HSE06 hybrid DFT predicts that KNa2Hg3SbP in R3m has a theoretical band gap of 0.00 eV.

r2SCAN+D3(BJ) gives La2CuAuZn4Ge2 in Amm2 a theoretical band gap of 0.00 eV.

DFT (PBEsol) gives Ru2GaAl in P4/mmm, No. 123 a density of states within about 0.2 eV of the Fermi level of 0.813 states/eV per atom, a mean Fermi velocity of 4.546 10⁵ m/s, a shear modulus (Hill average) of 111.6 GPa, a Young's modulus (Hill average) of 287.2 GPa, an elastic constant C11 of 337.9 GPa and an elastic constant C12 of 167.6 GPa.

G0W0+BSE gives Cs2YScS4 in P-3m1 a binding energy of the lowest direct exciton of 0.727 eV, an energy of the lowest bright exciton of 3.458 eV and a refractive index at 589 nm with excitons of 2.332.